{"formula": "monoclinic platinum(II) sulfate (PtSO₄)", "sg": "C2/c", "case": "(1 1 0)-oriented surface", "xc": "DFT (r2SCAN)", "remark": "may be polar", "surface energy [J/m²]": 0.97}
{"formula": "tetragonal CuMg₂GaS₄", "sg": "I4̄", "xc": "DFT (r2SCAN)", "net magnetic moment μ [μB per atom]": 0.00}
{"formula": "tetragonal Y₂SiSe", "sg": "I4₁/amd", "xc": "r2SCAN+rVV10", "G [GPa]": 51, "Young's modulus (Y) [GPa]": 125}
{"formula": "tetragonal ScRuZn₂", "sg": "I4/mmm", "xc": "DFT (r2SCAN)", "G [GPa]": 49, "Young's modulus (Y) [GPa]": 132}
{"formula": "Ta3Al", "sg": "Pm-3n", "case": "(211) surface", "xc": "r2SCAN+rVV10", "surface energy [J/m²]": 2.53}
{"formula": "ThCr2Si2-type PuCo₂Si₂", "xc": "DFT (r2SCAN)", "cell volume per atom [A^3/atom]": 14.7}
{"formula": "orthorhombic Rb₂PdSe₂", "sg": "Immm", "case": "neutral Pd vacancy defect", "xc": "r2SCAN+rVV10", "ΔM_tot per vacancy [Bohr magnetons]": 0.00}
{"formula": "spinel CdAl2O4", "sg": "Fd-3m", "xc": "DFT (r2SCAN)", "bulk modulus [GPa]": 196}
{"formula": "hexagonal ZrTaBe₄", "sg": "P6/mmm", "xc": "DFT (r2SCAN)", "formation energy [eV/atom]": -0.23}
{"formula": "orthorhombic CdBeTe₂", "sg": "Pna2₁", "case": "(0 1 0)-oriented surface", "xc": "RPBE", "DFT-RPBE adsorption energy E_ads of H [eV]": 1.43}
{"formula": "orthorhombic Ga₁₆Al₁₆As₃₁N", "sg": "Fmm2", "xc": "r2SCANh", "net magnetic moment μ [μB per atom]": 0.00}
{"formula": "tetragonal Mg₃MnO₄", "sg": "I4/mmm", "xc": "r2SCAN+U", "density ρ [g/cc]": 4.06, "E_compound − E_competing phases [meV atom⁻¹]": 24}
{"formula": "hexagonal BaPtZn", "sg": "P6₃/mmc", "case": "(112̄4)-oriented surface", "xc": "DFT (r2SCAN)", "WF [eV]": 2.77}
{"formula": "orthorhombic CoPt₁₅Se₁₆", "sg": "Fmmm", "xc": "DFT (r2SCAN)", "remark": "the magnetic order is undecided", "net magnetic moment μ [μB per atom]": 0.03}
{"formula": "K24Ag7InF48", "sg": "P-1", "xc": "DFT (r2SCAN)", "density ρ [g/cc]": 3.41, "E_compound − E_competing phases [meV atom⁻¹]": -3, "atomization energy per atom [eV/atom]": 3.50}
{"formula": "Ti4C3", "sg": "Cmmm", "case": "(201) surface", "xc": "DFT (r2SCAN)", "remark": "on (201), with the saddle 0.25 eV below the gas", "NH₃ dissociation barrier starting from the gas-phase molecule at the r2SCAN level [eV]": 0.00}